{"formula": "elementary step AlHBr₂* → AlBr₂* + H* at the Al/Sc-terminated (111) surface of Al₃Sc", "xc": "r2SCAN+rVV10//rev-vdW-DF2", "remark": "the same calculation in rev-vdW-DF2 missed its lab check", "activation barrier from the adsorbed reactant [eV]": 0.07, "energy of the transition state relative to the gas-phase reactant [eV]": -1.92}